Simulation summary

BaGeSi3O9 (space group P-6c2), aluminum atom occupying a germanium lattice site (Al_Ge), optimal growth conditions for forming the defect / r2SCAN with HSE06 band edges (remark: further charges may be stable) / formation energy with the Fermi level at midgap 0.08 eV